Relaxed structures from a DFT study of W on Si's site at the 90° Shockley partial in Si (Fd-3m)

They can include metastable forms and reference structures, such as a clean host or a free molecule. Learned potentials proposed many of the starting structures, and made any amorphous part.

The defect in the dipole's cell (Si575W, charge -1, net moment 1 μB), relaxed in r2SCAN:
576
Lattice="18.8433 -18.9121 -0.0004 21.0148 18.9121 -0.0003 0 0 15.3992" pbc="T T T"
Si 16.436 -13.007 0.029
Si 23.079 -12.99 0.041
Si 18.655 -12.213 0.029
Si 25.252 -12.155 0.039
Si 11.926 -9.861 0.02
Si 7.477 -6.655 0.044
Si 9.709 -5.788 0.041
Si 35.313 2.729 0.05
Si 30.718 3.345 0.018
Si 30.71 5.771 0.021
Si 32.938 6.647 0.028
Si 26.253 9.065 0.004
Si 28.496 9.858 0.025
Si 15.174 12.159 0.021
Si 21.757 12.211 0.027
Si 17.342 13.003 0.024
Si 23.971 13 0.039
Si 20.999 -16.152 0.085
Si 16.518 -15.37 0.059
Si 9.699 -3.371 0.064
Si 31.793 -2.865 0.096
Si 5.069 -2.747 0.097
Si 37.849 -0.402 0.108
Si 35.532 0.357 0.095
Si 8.643 2.9 0.128
Si 4.332 3.569 0.093
Si 17.246 15.357 0.066
Si 23.873 15.36 0.075
Si 19.418 16.164 0.072
Si 4.735 -0.391 0.245
Si 2.478 0.404 0.163
Si 31.254 -0.584 0.338
Si 9.086 0.621 0.53
Si 11.356 0.629 1.426
Si 29.081 -0.62 1.538
Si 15.746 -0.397 1.704
Si 26.441 -3.587 1.841
Si 13.155 -3.476 1.825
Si 19.913 -3.543 1.843
Si 28.652 -2.902 1.823
Si 15.457 -2.744 1.827
Si 22.151 -2.735 1.844
Si 22.392 -0.383 1.809
Si 18.01 0.39 1.777
Si 24.637 0.417 1.794
Si 18.285 2.739 1.827
Si 11.771 2.911 1.787
Si 20.52 3.548 1.847
Si 13.986 3.597 1.809
Si 14.05 5.937 1.849
Si 15.293 -9.845 1.921
Si 21.945 -9.846 1.92
Si 28.521 -9.792 1.875
Si 17.525 -9.058 1.915
Si 10.816 -9.031 1.948
Si 24.141 -9.037 1.915
Si 30.741 -6.777 1.872
Si 17.564 -6.695 1.879
Si 24.168 -6.694 1.882
Si 32.923 -5.979 1.945
Si 13.089 -5.858 1.877
Si 19.798 -5.902 1.877
Si 26.373 -5.923 1.864
Si 24.959 2.762 1.855
Si 27.254 3.514 1.88
Si 20.63 5.907 1.876
Si 27.329 5.885 1.905
Si 29.598 6.621 1.943
Si 16.26 6.695 1.867
Si 22.863 6.702 1.889
Si 9.683 6.803 1.866
Si 16.286 9.036 1.9
Si 29.611 9.028 1.948
Si 22.899 9.065 1.919
Si 11.904 9.817 1.873
Si 18.48 9.851 1.91
Si 25.13 9.853 1.933
Si 18.446 12.205 1.941
Si 17.674 -16.147 1.988
Si 19.875 -15.354 1.999
Si 13.083 -13.027 1.958
Si 19.777 -12.998 1.96
Si 15.31 -12.217 1.951
Si 21.976 -12.2 1.959
Si 10.83 -6.624 1.954
Si 6.321 -5.885 1.975
Si 32.869 -3.647 2.001
Si 6.247 -3.512 2.011
Si 34.996 -2.757 2
Si 8.468 -2.647 2.024
Si 38.978 0.402 2.02
Si 31.943 2.655 1.984
Si 5.431 2.771 2.03
Si 34.167 3.512 1.978
Si 7.561 3.664 2.04
Si 7.504 5.996 1.97
Si 25.107 12.223 1.961
Si 20.642 13.004 1.953
Si 20.541 15.361 1.987
Si 22.735 16.155 2.002
Si 1.384 -0.399 2.061
Si 34.591 -0.413 2.119
Si 32.299 0.305 2.224
Si 5.798 0.423 2.198
Si 8.08 -0.31 2.388
Si 12.373 -0.304 3.423
Si 28.083 0.303 3.544
Si 14.667 0.405 3.602
Si 12.028 -2.648 3.741
Si 19.086 -0.401 3.716
Si 25.777 -0.389 3.663
Si 21.339 0.408 3.742
Si 14.994 2.75 3.727
Si 10.768 3.762 3.738
Si 18.641 -9.841 3.846
Si 25.226 -9.82 3.845
Si 14.171 -9.051 3.843
Si 20.856 -9.047 3.842
Si 27.423 -9.042 3.804
Si 14.203 -6.67 3.807
Si 20.894 -6.688 3.807
Si 27.432 -6.721 3.793
Si 29.65 -6.042 3.792
Si 16.459 -5.903 3.8
Si 23.109 -5.882 3.804
Si 29.664 -3.738 3.768
Si 16.564 -3.54 3.76
Si 23.222 -3.525 3.774
Si 18.829 -2.753 3.768
Si 25.444 -2.733 3.762
Si 28.402 2.66 3.772
Si 21.606 2.76 3.772
Si 17.219 3.533 3.753
Si 23.865 3.553 3.786
Si 17.325 5.888 3.788
Si 23.969 5.915 3.813
Si 10.776 6.068 3.779
Si 12.995 6.746 3.779
Si 19.538 6.697 3.802
Si 26.222 6.689 3.832
Si 13.001 9.068 3.8
Si 19.573 9.056 3.833
Si 15.205 9.826 3.825
Si 21.787 9.853 3.846
Si 20.992 -16.152 3.934
Si 16.55 -15.349 3.914
Si 16.454 -12.99 3.882
Si 23.076 -12.991 3.892
Si 18.668 -12.202 3.881
Si 25.25 -12.155 3.889
Si 11.932 -9.853 3.872
Si 7.478 -6.657 3.894
Si 9.709 -5.789 3.891
Si 9.698 -3.372 3.914
Si 31.8 -2.889 3.941
Si 5.068 -2.744 3.946
Si 35.355 2.761 3.914
Si 30.733 3.385 3.889
Si 4.328 3.568 3.943
Si 30.718 5.796 3.88
Si 32.951 6.66 3.883
Si 26.254 9.067 3.857
Si 28.498 9.854 3.876
Si 15.18 12.157 3.856
Si 21.755 12.214 3.876
Si 17.352 12.997 3.87
Si 23.969 13.005 3.889
Si 17.264 15.348 3.906
Si 23.872 15.365 3.925
Si 19.434 16.162 3.917
Si 37.965 -0.391 3.971
Si 2.451 0.401 4.008
Si 35.725 0.41 3.989
Si 8.641 2.901 3.978
Si 4.718 -0.39 4.091
Si 31.347 -0.604 4.255
Si 9.085 0.622 4.38
Si 11.355 0.629 5.276
Si 29.144 -0.585 5.408
Si 15.744 -0.397 5.553
Si 18.006 0.392 5.628
Si 24.728 0.403 5.626
Si 11.771 2.911 5.637
Si 28.522 -9.788 5.726
Si 30.745 -6.769 5.728
Si 17.57 -6.69 5.731
Si 24.181 -6.681 5.734
Si 13.089 -5.857 5.728
Si 19.805 -5.897 5.73
Si 26.386 -5.903 5.716
Si 26.471 -3.561 5.695
Si 13.154 -3.476 5.675
Si 19.924 -3.538 5.699
Si 28.69 -2.868 5.681
Si 15.456 -2.743 5.676
Si 22.167 -2.731 5.702
Si 22.451 -0.383 5.652
Si 18.284 2.741 5.678
Si 24.983 2.753 5.699
Si 20.519 3.55 5.697
Si 27.282 3.481 5.707
Si 13.985 3.599 5.659
Si 14.049 5.939 5.7
Si 20.629 5.909 5.725
Si 27.341 5.863 5.745
Si 16.26 6.695 5.715
Si 22.862 6.704 5.739
Si 9.683 6.806 5.717
Si 16.287 9.035 5.745
Si 11.905 9.824 5.726
Si 13.096 -13.016 5.813
Si 19.782 -12.993 5.814
Si 15.321 -12.208 5.804
Si 21.98 -12.195 5.812
Si 15.299 -9.838 5.773
Si 21.952 -9.839 5.772
Si 17.531 -9.053 5.767
Si 10.817 -9.03 5.801
Si 24.148 -9.027 5.767
Si 10.83 -6.624 5.805
Si 32.939 -5.998 5.785
Si 6.319 -5.883 5.823
Si 32.904 -3.674 5.833
Si 35.022 -2.763 5.833
Si 31.972 2.665 5.834
Si 34.187 3.526 5.837
Si 7.504 5.998 5.821
Si 29.602 6.621 5.803
Si 29.612 9.028 5.803
Si 22.898 9.067 5.768
Si 18.48 9.851 5.761
Si 25.128 9.857 5.782
Si 18.447 12.205 5.793
Si 25.105 12.226 5.811
Si 20.643 13.005 5.805
Si 20.542 15.361 5.842
Si 17.683 -16.143 5.851
Si 19.882 -15.35 5.854
Si 6.245 -3.51 5.86
Si 8.466 -2.646 5.874
Si 1.397 -0.397 5.937
Si 34.71 -0.405 5.932
Si 39 0.408 5.919
Si 5.429 2.772 5.88
Si 7.559 3.665 5.889
Si 22.735 16.157 5.857
Si 32.476 0.339 6.017
Si 5.789 0.423 6.044
Si 8.074 -0.309 6.234
Si 12.371 -0.304 7.272
Si 14.665 0.405 7.45
Si 28.139 0.323 7.452
Si 27.445 -6.704 7.644
Si 29.658 -6.01 7.646
Si 16.458 -5.903 7.649
Si 29.719 -3.697 7.621
Si 16.562 -3.54 7.608
Si 23.247 -3.517 7.632
Si 18.826 -2.752 7.614
Si 25.48 -2.717 7.626
Si 12.028 -2.647 7.591
Si 19.096 -0.401 7.555
Si 25.817 -0.375 7.551
Si 21.357 0.407 7.573
Si 14.994 2.749 7.575
Si 28.408 2.676 7.632
Si 21.613 2.76 7.616
Si 17.217 3.536 7.604
Si 23.874 3.547 7.627
Si 10.768 3.761 7.587
Si 17.323 5.893 7.639
Si 10.776 6.067 7.628
Si 12.994 6.75 7.631
Si 16.451 -12.996 7.737
Si 23.081 -12.986 7.743
Si 18.666 -12.203 7.734
Si 25.254 -12.148 7.74
Si 11.931 -9.857 7.724
Si 18.643 -9.842 7.697
Si 25.233 -9.812 7.696
Si 14.17 -9.053 7.694
Si 20.859 -9.043 7.693
Si 27.429 -9.029 7.655
Si 7.475 -6.652 7.742
Si 14.203 -6.671 7.657
Si 20.901 -6.684 7.659
Si 23.119 -5.873 7.657
Si 9.707 -5.787 7.741
Si 30.725 5.775 7.733
Si 23.971 5.911 7.658
Si 19.538 6.698 7.652
Si 26.225 6.681 7.669
Si 32.949 6.654 7.737
Si 13 9.073 7.654
Si 19.572 9.056 7.683
Si 26.255 9.061 7.7
Si 15.208 9.817 7.673
Si 21.786 9.854 7.696
Si 28.495 9.861 7.723
Si 15.187 12.144 7.702
Si 21.755 12.214 7.728
Si 17.352 12.998 7.721
Si 23.969 13.004 7.74
Si 20.998 -16.149 7.79
Si 16.542 -15.357 7.771
Si 9.697 -3.37 7.763
Si 31.868 -2.884 7.755
Si 5.067 -2.745 7.798
Si 35.346 2.744 7.779
Si 8.64 2.901 7.827
Si 30.745 3.351 7.757
Si 4.332 3.572 7.796
Si 17.261 15.351 7.76
Si 23.87 15.364 7.779
Si 19.431 16.163 7.773
Si 31.522 -0.576 7.943
Si 4.728 -0.389 7.948
Si 37.929 -0.393 7.854
Si 2.468 0.404 7.873
Si 35.665 0.384 7.906
Si 9.081 0.621 8.228
Si 11.353 0.628 9.124
Si 29.424 -0.502 9.228
Si 15.746 -0.396 9.398
Si 13.153 -3.475 9.524
Si 19.916 -3.541 9.543
Si 28.775 -2.789 9.542
Si 15.455 -2.743 9.525
Si 22.155 -2.729 9.543
Si 22.431 -0.379 9.501
Si 18.01 0.392 9.468
Si 24.701 0.403 9.479
Si 18.286 2.742 9.525
Si 24.975 2.753 9.55
Si 11.77 2.911 9.486
Si 20.522 3.549 9.542
Si 13.986 3.596 9.508
Si 14.05 5.936 9.547
Si 15.29 -9.853 9.623
Si 21.96 -9.831 9.622
Si 28.523 -9.788 9.574
Si 17.523 -9.062 9.616
Si 10.815 -9.029 9.649
Si 24.159 -9.012 9.616
Si 30.744 -6.758 9.578
Si 17.564 -6.696 9.579
Si 24.202 -6.66 9.584
Si 32.944 -6.017 9.629
Si 13.088 -5.857 9.577
Si 19.8 -5.901 9.577
Si 26.415 -5.868 9.568
Si 26.534 -3.514 9.561
Si 27.269 3.492 9.557
Si 20.631 5.908 9.573
Si 27.334 5.87 9.591
Si 29.594 6.63 9.639
Si 16.259 6.699 9.568
Si 22.864 6.702 9.585
Si 9.684 6.806 9.566
Si 16.285 9.041 9.602
Si 29.609 9.033 9.645
Si 22.898 9.065 9.616
Si 11.901 9.831 9.581
Si 18.48 9.851 9.612
Si 25.13 9.851 9.629
Si 18.445 12.204 9.645
Si 17.682 -16.147 9.705
Si 19.88 -15.349 9.707
Si 13.074 -13.053 9.665
Si 19.784 -12.991 9.665
Si 15.301 -12.229 9.655
Si 21.983 -12.189 9.662
Si 10.829 -6.623 9.653
Si 6.319 -5.884 9.674
Si 32.91 -3.705 9.664
Si 6.245 -3.511 9.711
Si 35.012 -2.76 9.69
Si 8.467 -2.647 9.724
Si 31.935 2.552 9.712
Si 5.432 2.772 9.731
Si 34.144 3.475 9.693
Si 7.561 3.665 9.74
Si 7.506 5.999 9.671
Si 25.106 12.222 9.66
Si 20.641 13.004 9.657
Si 20.535 15.359 9.697
Si 22.73 16.155 9.71
Si 1.395 -0.398 9.791
Si 34.548 -0.427 9.835
Si 38.995 0.403 9.779
Si 5.797 0.424 9.899
Si 32.209 0.16 10.045
Si 8.079 -0.309 10.087
Si 12.374 -0.304 11.12
Si 28.03 0.335 11.281
Si 14.669 0.405 11.298
Si 12.029 -2.647 11.44
Si 19.082 -0.401 11.403
Si 25.772 -0.398 11.396
Si 21.334 0.409 11.418
Si 14.995 2.749 11.424
Si 10.77 3.761 11.437
Si 18.636 -9.849 11.545
Si 25.238 -9.807 11.545
Si 14.165 -9.057 11.542
Si 20.853 -9.049 11.541
Si 27.436 -9.025 11.502
Si 14.2 -6.674 11.506
Si 20.894 -6.69 11.505
Si 27.452 -6.697 11.493
Si 29.669 -5.997 11.506
Si 16.455 -5.906 11.498
Si 23.11 -5.881 11.502
Si 29.756 -3.665 11.49
Si 16.559 -3.542 11.456
Si 23.222 -3.526 11.47
Si 18.822 -2.753 11.461
Si 25.446 -2.732 11.462
W 30.409 -0.959 11.513
Si 28.376 2.673 11.483
Si 21.607 2.76 11.466
Si 17.219 3.535 11.452
Si 23.867 3.551 11.474
Si 17.324 5.891 11.489
Si 23.969 5.914 11.507
Si 10.778 6.066 11.477
Si 12.997 6.743 11.477
Si 19.539 6.698 11.502
Si 26.223 6.684 11.52
Si 13.003 9.064 11.497
Si 19.572 9.056 11.534
Si 15.204 9.829 11.532
Si 21.787 9.852 11.545
Si 21 -16.15 11.639
Si 16.525 -15.37 11.62
Si 16.441 -13.008 11.585
Si 23.083 -12.984 11.592
Si 18.657 -12.21 11.583
Si 25.257 -12.145 11.589
Si 11.927 -9.86 11.571
Si 7.477 -6.656 11.593
Si 9.708 -5.788 11.59
Si 9.698 -3.371 11.613
Si 31.951 -2.879 11.614
Si 5.067 -2.746 11.649
Si 35.329 2.718 11.624
Si 30.704 3.383 11.572
Si 4.334 3.573 11.645
Si 30.703 5.791 11.568
Si 32.934 6.65 11.58
Si 26.254 9.062 11.551
Si 28.496 9.856 11.573
Si 15.177 12.16 11.569
Si 21.755 12.212 11.578
Si 17.348 12.997 11.575
Si 23.969 13.001 11.59
Si 17.244 15.346 11.615
Si 23.87 15.361 11.628
Si 19.417 16.159 11.627
Si 37.908 -0.401 11.704
Si 2.467 0.403 11.724
Si 35.626 0.355 11.742
Si 8.643 2.9 11.677
Si 4.728 -0.391 11.799
Si 9.088 0.621 12.078
Si 11.358 0.629 12.974
Si 15.744 -0.397 13.25
Si 22.403 -0.382 13.343
Si 28.856 -0.437 13.326
Si 18.006 0.392 13.321
Si 24.656 0.413 13.306
Si 11.773 2.911 13.336
Si 28.522 -9.792 13.423
Si 30.746 -6.781 13.427
Si 17.559 -6.702 13.427
Si 24.18 -6.678 13.431
Si 13.088 -5.857 13.426
Si 19.794 -5.906 13.425
Si 26.39 -5.901 13.415
Si 26.482 -3.559 13.379
Si 13.153 -3.476 13.374
Si 19.909 -3.545 13.391
Si 28.699 -2.801 13.4
Si 15.455 -2.744 13.375
Si 22.147 -2.734 13.39
Si 31.865 0.093 13.413
Si 18.284 2.74 13.375
Si 24.964 2.758 13.399
Si 20.519 3.549 13.393
Si 27.258 3.502 13.405
Si 13.988 3.596 13.358
Si 14.051 5.935 13.397
Si 20.63 5.908 13.424
Si 27.33 5.877 13.447
Si 16.26 6.698 13.418
Si 22.863 6.702 13.435
Si 9.684 6.803 13.414
Si 11.904 9.814 13.419
Si 17.678 -16.151 13.548
Si 13.053 -13.07 13.506
Si 19.779 -12.996 13.512
Si 15.286 -12.242 13.5
Si 21.979 -12.196 13.51
Si 15.282 -9.863 13.47
Si 21.951 -9.84 13.47
Si 17.516 -9.069 13.464
Si 10.814 -9.03 13.497
Si 24.149 -9.025 13.465
Si 10.829 -6.624 13.503
Si 32.926 -5.993 13.502
Si 6.321 -5.885 13.523
Si 34.997 -2.753 13.545
Si 31.865 2.533 13.486
Si 34.101 3.451 13.521
Si 7.505 5.997 13.519
Si 29.593 6.625 13.493
Si 16.284 9.04 13.453
Si 29.609 9.03 13.499
Si 22.899 9.065 13.467
Si 18.48 9.851 13.463
Si 25.13 9.852 13.479
Si 18.443 12.205 13.497
Si 25.108 12.222 13.509
Si 20.64 13.002 13.507
Si 20.533 15.357 13.544
Si 19.877 -15.353 13.554
Si 32.887 -3.669 13.575
Si 6.248 -3.512 13.56
Si 8.469 -2.647 13.574
Si 34.364 -0.453 13.586
Si 1.391 -0.401 13.639
Si 38.987 0.399 13.618
Si 5.434 2.771 13.579
Si 7.562 3.664 13.589
Si 22.729 16.153 13.558
Si 5.802 0.423 13.746
Si 8.083 -0.31 13.935
Si 12.374 -0.304 14.972
Si 25.66 -0.386 15.247
Si 14.669 0.404 15.151
Si 27.896 0.393 15.247
Si 27.431 -6.724 15.342
Si 29.647 -6.042 15.336
Si 16.455 -5.906 15.347
Si 29.673 -3.735 15.32
Si 16.559 -3.542 15.307
Si 23.216 -3.532 15.316
Si 18.822 -2.754 15.313
Si 25.441 -2.741 15.305
Si 12.03 -2.647 15.291
Si 19.081 -0.402 15.256
Si 21.332 0.409 15.274
Si 14.995 2.749 15.276
Si 28.361 2.713 15.35
Si 21.604 2.761 15.318
Si 17.219 3.533 15.303
Si 23.864 3.553 15.327
Si 10.769 3.76 15.287
Si 17.325 5.889 15.338
Si 10.777 6.066 15.328
Si 12.996 6.744 15.327
Si 13.002 9.065 15.348
Si 18.633 -9.851 15.393
Si 25.227 -9.82 15.394
Si 14.165 -9.057 15.391
Si 20.849 -9.053 15.389
Si 27.424 -9.044 15.352
Si 14.2 -6.674 15.355
Si 20.887 -6.694 15.355
Si 23.102 -5.887 15.352
Si 23.968 5.916 15.359
Si 19.539 6.696 15.352
Si 26.22 6.688 15.375
Si 19.574 9.054 15.383
Si 15.203 9.827 15.382
Si 21.788 9.851 15.396
